Formula, Symmetry, System, Functional, Remark, Result
C5H10N2O2, "C2/c, #15", -, DFT (LDA), doubtful: it includes the strain energy of another functional's geometry, formation energy from the elements -0.37 eV per atom
BaCaCu8P4, "C2/m, #12", "+1.5% biaxial strain in the (100) plane, other dimensions held", DFT-HSE06, -, density of electronic states g(E) within roughly 0.4 eV on either side of the Fermi level 0.237 states/eV per atom
K2NiF4, "I4/mmm, #139", -, DFT-HSE06, not the ground state, magnetic moment per atom 0.29 Bohr magnetons per atom
RuCo4Ag3, "Pmmm, #47", -, MACE-MPA-0 (machine-learned potential), -, formation energy from the elements 0.47 eV per atom